Computed values

rev-vdW-DF2//r2SCAN+rVV10 run on (101) surface of α-cristobalite SiO2 with 4.9 Q³ silanols per nm², reaction O-GaEt2* + N2O → O-GaEt(OEt)* + N2 (oxidant's insertion; following O-H* + GaEt3 → O-GaEt2* + C2H6; the grafted Ga is bonded to one O and one OH of the surface), simulation cell of area 1.63 nm² (remark: not checked against measurements) finished: energy change on reactant adsorption (adsorbed minus separated) = -0.20 eV, overall reaction energy ΔE (isolated reactants → isolated products) = -2.97 eV, pre-desorption reaction energy E_rxn (vs. separated reactants) = -3.09 eV, ΔE_des (gaseous product) = 0.13 eV
rev-vdW-DF2//r2SCAN+rVV10 run on Ge(111) terminated by one H atom per outermost Ge atom, reaction Ge-H* + InMe3 → Ge-InMe2* + CH4 (ligand exchange on a hydrogen-ended surface), surface supercell of 1.25 nm² (remark: not checked against measurements) finished: energy of adsorption before reaction, with negative values for bound states = -0.40 eV, reaction energy ΔE, separated reactants → separated products = -1.43 eV, pre-desorption reaction energy, from separated reactants to adsorbed products = -1.57 eV, energy required to desorb the gaseous product = 0.14 eV
rev-vdW-DF2//r2SCAN+rVV10 run on hydrogen-passivated Si(100)-2×1 surface with one hydrogen atom on each dimer atom, etch step (*Si)2(*SiH)Si• + C2F6(g) → (*Si)2(*SiH)SiF + CF3(CF2)(g) (the dangling bond taking F from C2F6), in-plane cell area of 1.18 nm² (remark: not checked against measurements) finished: energy change on adsorption of the intact reactant (negative if bound) = -0.23 eV, overall reaction energy (isolated reactants to isolated products) = -0.43 eV, energy change on forming the adsorbed products from the separated reactants = -0.64 eV, E_des of the gaseous product = 0.21 eV
RPBE//r2SCAN+rVV10 run on (0001) surface of β-Si3N4 covered by 6.0 NH2 and 6.0 NH per nm², reaction N-SiH2(NEt2)* + NH2 → N-SiH(NH2)(NEt2)* + H (ligand's substitution by a radical; following N-H* + SiH2(NEt2)2 → N-SiH2(NEt2)* + HNEt2; the grafted Si is bonded to one NH of the surface), surface supercell of 1.50 nm² (remark: not checked against measurements; an electron probably moves on adsorption; the surface has already gained unpaired spins) finished: energy of adsorption before reaction, with negative values for bound states = -0.10 eV